DFT results

formula; space group; theory; formation energy [eV per atom]; experimental value
double perovskite TaAlCa2O6; -; DFT (PBE); -3.06; -
cubic lead telluride; Pm-3m, No. 221; r2SCAN+rVV10; -0.24; PbTe (B1, Fm-3m): formation enthalpy = -0.379 eV/atom (298 K)
rhombohedral Cs3TeO3I; R3m, No. 160; DFT (r2SCAN); -1.62; -
Cu3Au-type Ir3Pa; -; DFT (r2SCAN); -0.89; -